DFT results

Crystal & Case & Theory & Remark & O 1s core-electron binding energy (CEBE) from the adsorbate-free substrate's vacuum level on a scale anchored to one measured line [eV] & O 1s binding energy shift relative to the substrate peak [eV] & O 1s initial-state shift vs. the substrate line [eV] & Final-state contribution to the O 1s core-level shift relative to the substrate peak [eV] \\
\hline
hydroxylated α-cristobalite SiO$_2$(101) (single silanols, 4.9 OH/nm²) & surface O atom (bonded to Si, and to Al of the adsorbate; 0.3 Å below the adsorbate-free surface's top heavy atom) beside the adsorbed product of the step O-H* + AlEt3 → O-AlEt2* + C2H6, adsorbed at a surface density of 0.61 × 10¹⁴ per cm² & r2SCAN ΔSCF on r2SCAN+rVV10 geometries & its lab check passed, but had no case like this; the product may have lower forms & 536.50 & -1.47 & -1.28 & -0.19 \\
hydroxylated m-HfO$_2$($\bar{1}$11) with terminal and bridging OH coverages of 2.3 and 2.3 nm⁻² & surface O atom (bonded to Hf, and to Hf of the adsorbate; accepting an H bond from O; level with the adsorbate-free surface's top heavy atom) beside the adsorbed product of the step O-Hf(NEtMe)3* + O3 → O-Hf(NEtMe)2(NMeCHMe-OOOH)* (earlier: Hf(NEtMe)4 binds at O-H and loses NEtMe as HNEtMe), adsorbed at a surface density of 0.76 × 10¹⁴ per cm² & r2SCAN ΔSCF on r2SCAN+rVV10 geometries & its lab check passed, but had no case like this; the product may have lower forms & 535.09 & -0.11 & -0.11 & 0.00 \\